Computed values

[rSCAN] tetragonal MoSi (P4/nmm): DOS near E_F (about ±0.2 eV) = 0.337 states/eV per atom, ⟨v_F⟩ = 4.449 10⁵ m/s
[DFT-PBEsol] rhombohedral La2CoSn (R3m), ε_biax = +0.8% in the (11-20) plane: DOS near E_F (about ±0.2 eV) = 0.910 states/eV per atom, ⟨v_F⟩ = 2.423 10⁵ m/s, ΔE vs. the undeformed cell = 0.650 meV atom⁻¹, avg. in-plane stress (+ = tension) = 0.534 GPa